First-principles data

crystal; space group; case; functional; remark; result
ordered AlSb0.75As0.25; P-43m; manganese substituting for aluminum, atomically ordered alloy; HSE06 hybrid DFT; "not converged with the cell's size; spin-orbit coupling matters here, and is left out; less sure for a partly filled d or f shell; this method missed its lab check"; "(0/1-) charge transition level above the VBM 0.15 eV; (0/1-) charge transition level below the CBM 1.27 eV"
a-InZnO (In:Zn = 5:1); -; In atom (bonded to 4 O at 2.03 to 2.16 Å), quenched structure 4, no defects; LAK on r2SCAN geometries; "such values missed their lab check, which had only other elements; a learned potential made the glass"; ¹¹⁵In C_Q 261 MHz
scission of surface-bound Mo(CO)6 into surface-bound Mo(CO)5 and CO on Mo(321) predosed with H to 10.8 atoms/nm²; -; periodic surface cell of 1.67 square nanometres; optB88-vdW//rev-vdW-DF2; "the same calculation in rev-vdW-DF2 missed its lab check on clean surfaces' barriers; the saddle has no imaginary mode on a rigid slab; the clean surface was searched harder than the layer"; ΔΔE_TS (covered − clean, each vs. gas phase) 1.88 eV
the aqueous cleavage of the V-O bond of VO(OH)2-OVO(OH)2 (a cluster model of V2O5) by water; -; 3 further explicit waters, in pure water, hydrolysis; ωB97M-V/SMD//B3LYP-D4; "this method missed its lab check; the metal has fewer neighbors than in many solids, so may react far more easily than its film; the metal may hold too few waters; ωB97M-V's barriers on metals are below measured ones; forms with a further bridge, which can be much lower, were left out"; "Gibbs energy of activation at 25 °C taken as the largest increase from the reactants or any preceding minimum 44.9 kJ mol⁻¹; lg(k/s⁻¹) per bond from Eyring theory in pure H2O at 25 °C 4.9"
fluorinated (-111) surface of monoclinic ZrO2 with 18.0 F atoms per nm²; -; "reaction Zr* + 4 F* + Si(CH3)3(OCH3)(g) → Zr vacancy + ZrF3(OCH3)(g) + SiF(CH3)3(g) at a top Zr atom (originally bonded to 6 F; already out on the surface, 6.4 Å from its lattice site), rebuilt surface, 1.33 nm² simulation cell"; RPBE//r2SCAN+rVV10; "r2SCAN+rVV10 missed its lab check on which materials etch; the surface has many rebuilt forms, and lower ones may exist; the surface is metastable, as it has a lower form"; net reaction energy per atom removed 0.70 eV
Zn monomer on Ta(100); -; -; transition-state theory on PBEsol with r2SCAN+rVV10's prefactor; the same calculation in r2SCAN+rVV10 missed its lab check on barriers; "site-to-site jump frequency per path along the easiest direction at 25 °C 30 s⁻¹; site-to-site jump frequency per path along the easiest direction at 100 °C 5500 s⁻¹; site-to-site jump frequency per path along the easiest direction at 250 °C 2.1e+06 s⁻¹; site-to-site jump frequency per path along the easiest direction at 400 °C 5.5e+07 s⁻¹"
wurtzite Al0.67Sc0.33N(0001) film sandwiched between two Mo(110) electrodes under short-circuit boundary conditions; -; 8 cation planes thick, ordered alloy with zigzag chains of the rarer cation, bcc Mo strained to fit the film, abrupt single-domain model, with 1/3 N removed for each outermost cation at its top interface, polarized away from the top interface, planes counted from the interface that the polarization points away from; r2SCAN+rVV10; not checked against measurements; "local density of states at the Fermi energy in cation plane 1 0.067 per eV per cation; local density of states at the Fermi energy in cation plane 2 0.0070 per eV per cation; local density of states at the Fermi energy in cation plane 3 0.00098 per eV per cation; local density of states at the Fermi energy in cation plane 4 0.00016 per eV per cation; local density of states at the Fermi energy in cation plane 5 0.00025 per eV per cation; local density of states at the Fermi energy in cation plane 6 0.0013 per eV per cation"
a-InZnO (In:Zn = 1:1); -; "In atom (bonded to 5 O; 3.75 Å from the defect) at an O vacancy (charge 0; the missing O was bonded to 1 In and 3 Zn; nearest metals In at 1.5 Å, Zn at 1.9 Å, Zn at 2.2 Å, Zn at 2.9 Å and Zn at 3.3 Å)"; r2SCAN meta-GGA; "not checked against measurements; a learned potential made the glass; with the core hole its sign may differ"; "initial-state In 1s core-level binding energy shift relative to the In average in the defect-free film 0.23 eV; ΔE_B(In 1s, initial state) with respect to the same site in the defect-free cell -0.15 eV"
gaseous Cr(CO)4(NH3); -; name: amminetetracarbonylchromium; binary-encounter-Bethe (BEB) theory on G0W0 levels//ωB97X-D3(BJ); not checked against measurements; "peak electron-impact TICS 20.7 Å²; electron energy at the ionization cross section maximum 90 eV"
a-InGaO (In:Ga = 2:1); -; "O atom (bonded to 3 In and 1 Ga; 2.78 Å from the defect) at an O vacancy (charge +2; the missing O was bonded to 2 In and 1 Ga; nearest metals Ga at 2.0 Å, In at 2.3 Å, In at 2.6 Å, Ga at 2.9 Å and Ga at 3.7 Å)"; HSE06 on r2SCAN geometries; "such values missed their lab check; a learned potential made the glass"; ¹⁷O QCC (C_Q) -4.11 MHz
amorphous InGaZnO4 generated with a cooling rate of 270 K/ps; -; "In atom (bonded to 7 O; 3.67 Å from the defect) at an O vacancy with one H 3.0 Å away (charge -1; as H on metal; the missing O was bonded to 1 In, 1 Ga and 1 Zn; the metals nearest to the vacant site are Zn at 1.6 Å, In at 2.0 Å, Ga at 2.5 Å, Zn at 3.1 Å and Zn at 3.5 Å)"; r2SCAN meta-GGA; "such values missed their lab check, which had only other elements; a learned potential made the glass; it may ionize in a larger cell; metals trap two of the electrons, and in HSE06 such forms are almost never as stable as charge +1; includes a lasting rearrangement of the glass; the sign means little, as η is near 1"; "¹¹⁵In C_Q 104 MHz; EFG asymmetry parameter η 0.96"
free-standing α-Al2O3(11-20) slab (corundum, R-3c) with 6 cation layers; -; each surface loses 1 O per 36 Å² cell and gains 2 Cl per O lost, hkl referred to a 4.8 × 4.8 × 13.0 Å cell; r2SCAN+rVV10; "not checked against measurements; the k-mesh can miss a band edge"; "ionisation energy (mean of both faces) 7.54 eV; EA (average of both surfaces) 2.07 eV; calculated band-gap energy (counting any surface states) 5.47 eV"
O at the coincidence interface of Ir(111) with Si-terminated 3C-SiC(111); -; substituting for Ir 0.3 Å from the interface plane, one solute atom per 0.77 nm², matched at 4:3 surface cells, rotated by 30°, SiC strained by 1.9% and 1.9%; r2SCAN meta-GGA; "not checked against measurements; an idealized interface, with no sites tried inside the SiC; the solute relaxes over 1 Å off that site"; solute binding energy relative to a substitutional site in bulk Ir, negative if bound -2.41 eV
oxidative attack of H2O2 on the Si–Ge bond of the Si(OH)F2–GeH3 cluster model of SiGe in water; -; 3 additional explicit water molecules, 1 M etchant, stepwise oxidation; ωB97M-V/SMD//B3LYP-D4; this method missed its lab check; "ΔG(separated reactants → reactant complex) at 25 °C 25.7 kJ mol⁻¹; Gibbs free energy of the intermediate (adduct) relative to the separated reactants at 25 °C 47.7 kJ mol⁻¹; ΔG(TS2) vs. separated reactants (Ge–O forming, Si–Ge and O–O breaking, H transfer, 25 °C) 69.7 kJ mol⁻¹; ΔG(separated reactants → product complex) at 25 °C -454.8 kJ mol⁻¹"
wurtzite GaN; P6_3mc; aluminum substituting for gallium complexed with fluorine substituting for nitrogen, charge +1, spin 1/2, about Cs symmetry, nucleus: Al with 1 F at 1.81 Å and 3 N at 1.85 to 1.86 Å, part of the defect, 3.56 Å from the atom with the most spin; HSE06 hybrid DFT; "this charge is never the stable one; the isotropic part lacks core polarization"; "aluminum-27 A-tensor principal value closest to zero 0.06 MHz; ²⁷Al principal hyperfine constant A_ii (middle in magnitude) -0.16 MHz; principal ²⁷Al hyperfine coupling of largest magnitude 4.35 MHz"
Ru(0001), with a quarter layer of O in hcp hollows (2×2); -; "surface O atom (bonded to Ru, and to Ti of the adsorbate; 0.8 Å above the adsorbate-free surface's top heavy atom) beside reacted TiBr4 (split into Br3Ti (on O and Ru) and Br (on Ru)), coverage 0.99 per nm²"; RPBE ΔSCF on r2SCAN+rVV10 geometries; "its lab check passed, but had no case like this; other products may be lower"; O 1s core-level binding energy relative to E_F (calibrated against one experimental peak) 529.74 eV
bare (100)-oriented TiN surface; -; ordered monolayer of the alcohol C10H5F17O (R-OH → RO* + ½ H2, R = 1H,1H,2H,2H-perfluorodecyl), 2.8 molecules/nm², 1 per cell; rev-vdW-DF2; this kind of calculation missed its lab check; film thickness from the topmost atom of the uncoated substrate to the topmost atom of the monolayer, ignoring hydrogen 12.1 angstrom
free-standing fluorite-type CeO2 (Fm-3m) nanosheet with (100) faces and 4 cation layers; -; clean surface; one-shot HSE06 on r2SCAN+rVV10 orbitals and geometries; "this method missed its lab check; the k-mesh can miss a band edge"; depth of the bulk valence band maximum below the average of the two surface vacuum levels 8.09 eV
clean monoclinic HfO2(001) surface; -; "Al atom (in C4H10AlO; bonded to O and C, and to 2 O of the surface) of reacted AlMe2(OiPr) (split into C4H10AlO (on Hf and O) and CH3 (on Hf)), adsorbed at an areal density of 0.95/nm²"; r2SCAN ΔSCF on r2SCAN+rVV10 geometries; "its lab check passed, but had no case like this; the surface is metastable, as it has a lower form; its calibration, in a metal, may not carry over; other products may be lower"; binding energy E_b of the aluminum 2p3/2 level with respect to the vacuum level of the surface without adsorbates (calibrated to one measured line) 79.21 eV
bare β-Ga2O3(010); -; "F atom (in F4Mo; bonded to Mo; F-Mo 1.82 Å) of reacted MoF6 (split into F4Mo (on Ga and O) and 2 × F (on Ga)), coverage 0.73 per nm²"; r2SCAN ΔSCF on r2SCAN+rVV10 geometries; "not checked against measurements; the surface is metastable, as it has a lower form; other products may be lower"; initial-state contribution to the fluorine 1s chemical shift from fluorine bonded to molybdenum in MoF6 vapour 0.05 eV
interstitial H near the interface of pseudomorphic Si on Si0.75Ge0.25(001); -; 2.7 Å into the Si0.75Ge0.25 from interface 1, bonded to 2 Si at charge +1, bonded to 1 Si at charge -1; HSE06 hybrid DFT; one site in one model; "spin-only total magnetic moment of the supercell, charge state 0 1 Bohr magnetons; shortest bond distance from the H atom, to a neighbouring Si, charge state 0 1.631 angstrom; IAO partial charge on H (charge state 0) -0.11 e; largest local magnetic moment by Hirshfeld analysis, on Si, charge state 0 0.19 Bohr magnetons"
rutile SnO2; P4_2/mnm; copper substituting for tin, μ_tot(q = -1) = 2 μB, μ_tot(q = -2) = 1 μB; HISS; -; "mass-weighted displacement ΔQ between charge states -1 and -2 1.44 amu^½ Å; max. atomic displacement, -1/-2 0.14 angstrom"
layered hexagonal (held flat) Zn0.67Mg0.33O with In on 8.33% of the cation sites and compensating vacancies on 4.17% of the cation sites; -; stress-free, one quasi-random Zn26Mg16In4O48 cell; DFT (PBEsol); not checked against measurements; energy difference from the wurtzite phase, E − E_wurtzite 3.0 meV per formula unit
gallium antimonide GaSb; F-43m; tensile axis ∥ [211], all other σ_ij = 0; r2SCAN meta-GGA; -; "volume change at 15% tensile strain 9.0 %; volume change at 17.5% tensile strain 10.5 %; volume change at 19.1% tensile strain 11.7 %; volume change at 20% tensile strain 12.4 %; volume change at 21.2% tensile strain 13.1 %; volume change at 22.5% tensile strain 14.4 %"